crystal  space group  case  functional  remark  result
rock-salt ZrN  Fm-3m  +4.5% biaxial strain in the (110) plane  RPBE  -  lowest zone-center optical phonon frequency (negative if imaginary) 348.1 cm^-1
antiperovskite Cr3GaN  Pm-3m  -3.6% biaxial strain in the (001) plane, other dimensions held  PBE  without LO-TO splitting  top zone-centre optical mode 796 cm^-1